{"formula": "orthorhombic Bi24O33(AsO4)2", "sg": "P222", "xc": "DFT (r2SCAN)", "effective mass of holes in the b direction [m₀]": 0.61, "effective mass of holes in the a direction [m₀]": 6.0}
{"formula": "tetragonal CeAsO4", "sg": "I4_1/amd", "xc": "hybrid DFT (HSE06)", "theoretical E_g^dir [eV]": 3.57}
{"formula": "tetragonal Sr2Cu4AuAs3", "sg": "P-4m2", "xc": "DFT (r2SCAN)", "average partial charge on strontium by Bader partitioning [e]": 1.42, "average partial charge on copper by Bader partitioning [e]": 0.08, "average partial charge on gold by Bader partitioning [e]": -0.63, "average partial charge on arsenic by Bader partitioning [e]": -0.85}
{"formula": "monoclinic C13H16O3", "sg": "P2_1", "xc": "r2SCAN+rVV10", "E above hull [meV/atom]": 145, "cohesive energy (E_coh) [eV/atom]": 4.82, "crystal density [g/cm^3]": 1.35}
{"formula": "orthorhombic HfTi2IrAu2Al3", "sg": "Amm2", "xc": "DFT (r2SCAN)", "ρλ product along the least favorable axis [×10⁻¹⁶ Ω m²]": 44.4}
{"formula": "Lu3Y13O24", "sg": "P1", "xc": "hybrid DFT (HSE06)", "theoretical electronic band gap [eV]": 5.5}
{"formula": "monoclinic ZrPd8In2", "sg": "C2/m", "xc": "DFT (r2SCAN)", "density of states at the Fermi level [per eV per atom]": 0.45}
{"formula": "monoclinic Sr2Ti6O13", "sg": "C2/m", "xc": "r2SCAN+U", "bulk modulus [GPa]": 134}
{"formula": "trigonal Cs3BaHg2Cl9", "sg": "P-3m1", "xc": "r2SCAN+rVV10", "electron occupation of the 3p subshell per chlorine atom": 5.7, "occupied Cl 3p band centre relative to the VBM [eV]": -1.53}
{"formula": "C6H16Cl2P2Sn", "sg": "P-1", "xc": "r2SCAN+rVV10", "formation energy from the elements [eV/atom]": -0.3}
{"formula": "trigonal K3Mg2MnF9", "sg": "P-3m1", "xc": "hybrid DFT (HSE06)", "theoretical electronic band gap [eV]": 5.8}
{"formula": "TlAuSe", "sg": "Pmma", "xc": "r2SCAN with spin–orbit coupling", "energy separation of the spin-split valence bands [meV]": 0.00, "coefficient α of the SOC-induced valence-band spin splitting [eV Å]": 0.00, "magnitude of the conduction-band spin splitting [meV]": 0.00, "conduction-band spin-splitting constant α [eV Å]": 0.00}